| Formula | Space group | Theory | DOS near E_F (about ±0.4 eV) [states/eV per atom] |
|---|---|---|---|
| Sc2NbZn | P4/mmm | HSE06 | 0.626 |